With r²SCAN, we obtain for Sr3Zn7Al2 (R-3m) a G of 25.5 GPa, a Young's modulus of elasticity of 65.8 GPa, a lateral contraction ratio ν of 0.29, a D_calc of 5.23 g/cm3, a bulk modulus of elasticity of 51.7 GPa and a universal anisotropy index A^U of 0.24.